Calculated properties

Task: estimate the HISS result for the (110) surface of NNi2Ti6 (C2/m) (11.4 Å slab).
Answer: near-Fermi-level density of states (DOS, window half-width ≈ 0.2 eV) 0.430 states/eV per atom

Q: What does DFT (PBEsol) give for the (10-10) surface of Cu4Ge2Mn3 (P-62m) (12.0 Å slab)?
A: The near-Fermi-level density of states (DOS, window half-width ≈ 0.2 eV) is 0.492 states/eV per atom, the spin polarization near E_F is -7.73 % and the maximum local spin moment is 3.479 μB.